Calculated properties

MoSeTe, isolated sheet; HSE (remark: doubtful); electron affinity 4.16 eV
GeSe, sheet, +2% uniaxial strain in its plane, at right angles to a shortest lattice vector, other dimensions held; GGA-PBEsol; electron affinity 3.48 eV
V2MoReSeS7, sheet; GGA-PBE (remark: doubtful); electron affinity 5.18 eV
Re3Te2Se2Br, sheet, +0.5% biaxial strain in its plane; HSE06@PBE; electron affinity 4.74 eV
WMoS₄, isolated sheet; SCAN; electron affinity 4.04 eV
magnesium oxide, isolated sheet; HSE; electron affinity 1.73 eV
ScBiSe₂Te, isolated sheet; WC (remark: doubtful); electron affinity 4.74 eV
manganese phosphorus trisulfide, isolated sheet, constrained to the MnPSe₃ lattice; rSCAN; electron affinity 4.99 eV
In₂SeS, isolated sheet, +3% in-plane biaxial strain; GGA-PBEsol (remark: doubtful); electron affinity 4.80 eV
SnGeBi4Se8, sheet, +0.5% biaxial strain in its plane; r²SCAN (remark: doubtful); electron affinity 5.81 eV
Pb2SeTe, sheet; PBE0@PBE; electron affinity 3.10 eV
WSSe, isolated sheet, +1% in-plane biaxial strain; GGA-PBE; electron affinity 3.89 eV
Mo₂SeTe₃, isolated sheet; RPBE (remark: doubtful); electron affinity 3.46 eV
arsenic, isolated sheet; GGA-PBEsol; electron affinity 3.88 eV
PbSnNF, isolated sheet, +2.4% in-plane biaxial strain; GGA-PBE; electron affinity 4.65 eV
GeSSe, isolated sheet, εyy = +2.4%, other strain components zero, y in-plane and ⊥ shortest lattice vector; r²SCAN (remark: doubtful); electron affinity 5.69 eV